DFT results

Au8 Hf1 Zn2 (#12) by r²SCAN => Drude plasma energy ħΩ_p 4.45 eV, rms Fermi velocity ⟨v_F²⟩^(1/2) 6.90 ×10⁵ m/s, ρ·λ 18.2 ×10⁻¹⁶ Ω m², smallest intraband plasma frequency 3.84 eV, maximum Drude plasma frequency 4.79 eV, ρ0λ along the best axis 15.5 ×10⁻¹⁶ Ω m²
Fe2ZnC (R3m) by r²SCAN => Drude plasma energy ħΩ_p 4.11 eV, rms Fermi velocity ⟨v_F²⟩^(1/2) 4.67 ×10⁵ m/s, ρ·λ 15.2 ×10⁻¹⁶ Ω m², smallest intraband plasma frequency 3.81 eV, maximum Drude plasma frequency 4.66 eV, ρ0λ along the best axis 14.4 ×10⁻¹⁶ Ω m²
ordered ScMg0.75Zn0.25 (#123) by r²SCAN => Drude plasma energy ħΩ_p 2.91 eV, rms Fermi velocity ⟨v_F²⟩^(1/2) 2.93 ×10⁵ m/s, ρ·λ 19.4 ×10⁻¹⁶ Ω m², smallest intraband plasma frequency 2.52 eV, maximum Drude plasma frequency 3.09 eV, ρ0λ along the best axis 16.8 ×10⁻¹⁶ Ω m²
Ag3 Au3 Cu2 (#71) by r²SCAN => Drude plasma energy ħΩ_p 7.76 eV, rms Fermi velocity ⟨v_F²⟩^(1/2) 11.8 ×10⁵ m/s, ρ·λ 9.97 ×10⁻¹⁶ Ω m², smallest intraband plasma frequency 7.42 eV, maximum Drude plasma frequency 8.10 eV, ρ0λ along the best axis 9.32 ×10⁻¹⁶ Ω m²
Co1 Nb1 Ru2 (#38) by r²SCAN => Drude plasma energy ħΩ_p 3.27 eV, rms Fermi velocity ⟨v_F²⟩^(1/2) 2.23 ×10⁵ m/s, ρ·λ 11.5 ×10⁻¹⁶ Ω m², smallest intraband plasma frequency 2.77 eV, maximum Drude plasma frequency 3.68 eV, ρ0λ along the best axis 9.36 ×10⁻¹⁶ Ω m²
Bi3 Ca1 In2 (#15) by r2SCAN+rVV10 => Drude plasma energy ħΩ_p 4.59 eV, rms Fermi velocity ⟨v_F²⟩^(1/2) 7.27 ×10⁵ m/s, ρ·λ 18.3 ×10⁻¹⁶ Ω m², smallest intraband plasma frequency 4.34 eV, maximum Drude plasma frequency 4.73 eV, ρ0λ along the best axis 16.5 ×10⁻¹⁶ Ω m²
Al1 Mg1 Sc1 Zn1 (#216) by r²SCAN => Drude plasma energy ħΩ_p 4.10 eV, rms Fermi velocity ⟨v_F²⟩^(1/2) 6.98 ×10⁵ m/s, ρ·λ 21.4 ×10⁻¹⁶ Ω m²
Nb1 Ni4 Zn5 (#123) by r²SCAN => Drude plasma energy ħΩ_p 4.35 eV, rms Fermi velocity ⟨v_F²⟩^(1/2) 4.11 ×10⁵ m/s, ρ·λ 12.5 ×10⁻¹⁶ Ω m², smallest intraband plasma frequency 3.64 eV, maximum Drude plasma frequency 4.67 eV, ρ0λ along the best axis 10.5 ×10⁻¹⁶ Ω m²
Hf6O (P-31m) by r²SCAN => Drude plasma energy ħΩ_p 3.12 eV, rms Fermi velocity ⟨v_F²⟩^(1/2) 4.11 ×10⁵ m/s, ρ·λ 21.5 ×10⁻¹⁶ Ω m², smallest intraband plasma frequency 2.51 eV, maximum Drude plasma frequency 4.07 eV, ρ0λ along the best axis 13.1 ×10⁻¹⁶ Ω m²
SrRhSb (Pnma) by r²SCAN => Drude plasma energy ħΩ_p 3.32 eV, rms Fermi velocity ⟨v_F²⟩^(1/2) 4.05 ×10⁵ m/s, ρ·λ 19.3 ×10⁻¹⁶ Ω m², smallest intraband plasma frequency 2.86 eV, maximum Drude plasma frequency 3.99 eV, ρ0λ along the best axis 14.1 ×10⁻¹⁶ Ω m²
Ba3 Mg1 O9 Pt2 (#164) by r²SCAN => Drude plasma energy ħΩ_p 1.34 eV, rms Fermi velocity ⟨v_F²⟩^(1/2) 1.42 ×10⁵ m/s, ρ·λ 41.3 ×10⁻¹⁶ Ω m², smallest intraband plasma frequency 1.19 eV, maximum Drude plasma frequency 1.61 eV, ρ0λ along the best axis 29.3 ×10⁻¹⁶ Ω m²
Ag5 Bi1 Pd6 (#65) by r²SCAN => Drude plasma energy ħΩ_p 4.40 eV, rms Fermi velocity ⟨v_F²⟩^(1/2) 6.60 ×10⁵ m/s, ρ·λ 18.0 ×10⁻¹⁶ Ω m², smallest intraband plasma frequency 3.73 eV, maximum Drude plasma frequency 5.01 eV, ρ0λ along the best axis 14.9 ×10⁻¹⁶ Ω m²
La8 Pt1 Rh2 Ru1 (#10) by r²SCAN => Drude plasma energy ħΩ_p 2.48 eV, rms Fermi velocity ⟨v_F²⟩^(1/2) 3.01 ×10⁵ m/s, ρ·λ 25.8 ×10⁻¹⁶ Ω m², smallest intraband plasma frequency 2.38 eV, maximum Drude plasma frequency 2.65 eV, ρ0λ along the best axis 23.0 ×10⁻¹⁶ Ω m²
As3 La8 Se5 (#166) by r2SCAN+rVV10 => Drude plasma energy ħΩ_p 4.04 eV, rms Fermi velocity ⟨v_F²⟩^(1/2) 6.44 ×10⁵ m/s, ρ·λ 20.2 ×10⁻¹⁶ Ω m², smallest intraband plasma frequency 3.92 eV, maximum Drude plasma frequency 4.10 eV, ρ0λ along the best axis 19.7 ×10⁻¹⁶ Ω m²
Ag5 Zn1 (#189) by r²SCAN => Drude plasma energy ħΩ_p 8.15 eV, rms Fermi velocity ⟨v_F²⟩^(1/2) 12.9 ×10⁵ m/s, ρ·λ 9.87 ×10⁻¹⁶ Ω m², smallest intraband plasma frequency 7.87 eV, maximum Drude plasma frequency 8.69 eV, ρ0λ along the best axis 9.18 ×10⁻¹⁶ Ω m²
Au9 Bi1 Ca2 (#166) by r²SCAN => Drude plasma energy ħΩ_p 3.78 eV, rms Fermi velocity ⟨v_F²⟩^(1/2) 6.80 ×10⁵ m/s, ρ·λ 24.4 ×10⁻¹⁶ Ω m², smallest intraband plasma frequency 3.35 eV, maximum Drude plasma frequency 4.52 eV, ρ0λ along the best axis 18.0 ×10⁻¹⁶ Ω m²